Compound	Space group	System	Functional	Result
Ag1 Cu1 La4 Mg6	No. 42	-	BEEF-vdW	near-Fermi-level density of states (DOS, window half-width ≈ 0.4 eV) 0.930 states/eV per atom
Zr2Pd3Ag	P4mm	-	AM05	near-Fermi-level density of states (DOS, window half-width ≈ 0.4 eV) 0.449 states/eV per atom
Ca1 Co2 Si2	No. 139	-	rVV10	near-Fermi-level density of states (DOS, window half-width ≈ 0.4 eV) 0.539 states/eV per atom
Ag1 Pd8	No. 139	-	HSE12s	near-Fermi-level density of states (DOS, window half-width ≈ 0.4 eV) 0.940 states/eV per atom
Ge5 Pb3	No. 25	-	HSE12s	near-Fermi-level density of states (DOS, window half-width ≈ 0.4 eV) 0.152 states/eV per atom
Zr2TiAg3Zn3In3	Cmm2	-	SOGGA	near-Fermi-level density of states (DOS, window half-width ≈ 0.4 eV) 0.490 states/eV per atom; enthalpy of mixing ΔH_mix from the P4mm end members TiAgZnIn and ZrAgZnIn 2.776 meV/atom
Li2 Mn1 Sc1 Se4	No. 10	-	PBEsol+SOC	near-Fermi-level density of states (DOS, window half-width ≈ 0.4 eV) 0.238 states/eV per atom; largest local magnetic moment (spin contribution) 3.789 μ_B; magnitude of the largest atomic orbital magnetic moment 0.027 μ_B
Zr2TiCo6Ge3	Immm	-	DFT (PBEsol)	near-Fermi-level density of states (DOS, window half-width ≈ 0.4 eV) 0.528 states/eV per atom; degree of spin polarisation around EF -7.73 %; polycrystalline shear modulus in the Voigt-Reuss-Hill approximation 74.20 GPa; modulus of elasticity (Hill average) 197.4 GPa; highest Γ-point phonon frequency of the simulation cell 273.2 cm-1; largest local magnetic moment (spin contribution) 1.030 μ_B
Rb3WS4	I-43m	-	HSE06 hybrid DFT	near-Fermi-level density of states (DOS, window half-width ≈ 0.4 eV) 0.526 states/eV per atom; elastic stiffness c11 37.61 GPa; elastic stiffness c12 3.39 GPa; elastic stiffness c44 -3.67 GPa; highest Γ-point phonon frequency of the simulation cell 438.4 cm-1
Cu1 S4 W1	No. 13	-	DFT (PBEsol)	near-Fermi-level density of states (DOS, window half-width ≈ 0.4 eV) 0.521 states/eV per atom
Co3 Ta1	No. 69	-	DFT (PBEsol)	near-Fermi-level density of states (DOS, window half-width ≈ 0.4 eV) 1.209 states/eV per atom; degree of spin polarisation around EF -28.43 %; highest Γ-point phonon frequency of the simulation cell 257.9 cm-1; largest local magnetic moment (spin contribution) 0.907 μ_B
Al3 As3 B5 P5	No. 156	-	DFT-LDA	near-Fermi-level density of states (DOS, window half-width ≈ 0.4 eV) 0.080 states/eV per atom
Au2 C2 Fe1 Mn3	No. 6	-	r2SCAN+rVV10	near-Fermi-level density of states (DOS, window half-width ≈ 0.4 eV) 0.394 states/eV per atom; degree of spin polarisation around EF -45.75 %; largest local magnetic moment (spin contribution) 2.857 μ_B
ZrScRh10	C2/m	-2.25% uniaxial strain along [100]	HISS	near-Fermi-level density of states (DOS, window half-width ≈ 0.4 eV) 0.644 states/eV per atom; strain energy per atom 4.991 meV/atom; uniaxial normal stress (compression negative) -5.091 GPa
B3 C1 Pt8	No. 89	on the lattice of Fe8B3C	PBEsol+SOC	near-Fermi-level density of states (DOS, window half-width ≈ 0.4 eV) 0.368 states/eV per atom
Ag2 Au2 Sb1 Sn1	No. 99	-	DFT (PBEsol)	near-Fermi-level density of states (DOS, window half-width ≈ 0.4 eV) 0.316 states/eV per atom; highest Γ-point phonon frequency of the simulation cell 148.5 cm-1